Computed values

Compound  Symmetry  System  Method  Specific surface energy [J/m2]
Ti5AlSb2  I4/mcm  (101) surface  r2SCAN meta-GGA  1.68
LaB₂C₂(001)  P4/mbm, tetragonal  -  r2SCAN+rVV10  1.73
LiAl(CO₃)₂(101̄4)  R3̄, rhombohedral  -  r2SCAN meta-GGA  0.61
TbBe₂Si₂(116)  I4/mmm, tetragonal  -  r2SCAN meta-GGA  0.96